DFT results

cyclo[CCHCHCHCHCH]* → cyclo[CCCHCHCHCH]* + H* on Ru(10-11) by rev-vdW-DF2 (remark: not checked against measurements) -> energy change of the surface reaction, each species adsorbed on its own -0.23 eV
amorphous HfO2 with 6.7 OH per nm², reaction [C4H12NSi]* + Ru(tmm)(CO)3 → [C4H12NSi]Ru(tmm)(CO)2* + CO (Ru(tmm)(CO)3 = tricarbonyl(trimethylenemethane)ruthenium) at a full inhibitor layer of bis(dimethylamino)dimethylsilane (bound by SiMe2(NMe2)2 + H* → SiC4H12N* + C2H7N; 1.7 per nm²), less one molecule per cell,, 1.19 nm² cell by optB88-vdW//r2SCAN+rVV10 (remark: not checked against measurements; one patch of a glass that a learned potential made) -> reaction energy with the products still adsorbed, referenced to the separated reactants 0.37 eV, ΔE, separated reactants → separated products 0.90 eV